DFT results

We ran PET-MAD-S 1.6 (machine-learned potential) on Ba2Pb3SrB2N6 [#107] (remark: doubtful: the cell and its end members may not have kept one structure) and found that its mixing energy relative to Sr2BaBN3 and Pb2BaBN3 in the P4/mmm structure is -28.84 meV per atom.